First-principles data

Calculations on a vanadium-for-tungsten substitution paired with an adjacent hydrogen adatom in free-standing 2H-phase monolayer WS2 with dielectric-dependent range-separated hybrid r2SCAN (remark: the same atoms are lower as another defect; such values missed their lab check) yield a transition level above valence band (0/-1) of 2.21 eV, a transition level below conduction band (0/-1) of 0.72 eV and a transition level relative to the vacuum level (0/-1) of -4.22 eV.
Calculations on an In atom (bonded to 5 O; 3.58 Å from the defect) at an O vacancy holding two H (charge 0; as two H on metals; the missing O was bonded to 1 Ga and 2 Zn; nearest metals Zn at 1.8 Å, Zn at 1.9 Å, Ga at 2.4 Å, Zn at 3.3 Å and Ga at 3.3 Å) in amorphous In-Ga-Zn oxide (In:Ga:Zn = 1:1:4) with r2SCAN meta-GGA (remark: not checked against measurements; a learned potential made the glass; with the core hole its sign may differ) yield an initial-state In 1s binding-energy shift (relative to its element's mean in the defect-free film) of -0.08 eV and an initial-state In 1s binding-energy shift (relative to the same atom without the defect) of -0.48 eV.